{"formula": "ScBeSi", "sg": "P-6m2", "xc": "r²SCAN", "heat of formation [eV/atom]": -0.63}
{"formula": "LiMn2F6", "sg": "Pc", "xc": "r2SCAN+U", "heat of formation [eV/atom]": -2.94}
{"formula": "La2Al3I12Br3", "sg": "R3", "xc": "r²SCAN", "mass per unit volume [g/cc]": 2.65, "energy relative to competing phases [meV per atom]": 20, "E_coh per atom [eV/atom]": 3.16}
{"formula": "GeH3Br", "sg": "Cmc21", "xc": "HSE", "calculated Eg (direct) [eV]": 5.42}